Computed values

formula & symmetry & method & remark & net spin moment [μ_B/atom] \\
\hline
KSmC$_{2}$O$_{6}$ & R$\bar{3}$, No. 148 & DFT (r2SCAN) & 4f moments left out & 0.00 \\
ilmenite-type TiSnO3 & R-3 & DFT-LDA & - & 0.00 \\
TcTiP & Pnma, No. 62 & DFT (PBE) & - & 0.00 \\
WScC$_{2}$ & P6$_{3}$/m, No. 176 & DFT (r2SCAN) & - & 0.00 \\
VNbK$_{2}$O$_{6}$ & Cm, No. 8 & DFT (r2SCAN) & - & 0.00 \\
Nb$_{2}$BiTbO$_{8}$ & P2, No. 3 & DFT (r2SCAN) & 4f moments left out & 0.00 \\
Rb2PtH3At3 & P31m & r²SCAN+rVV10 & - & 0.00 \\
LiP & P21/c & DFT (r2SCAN) & - & 0.00 \\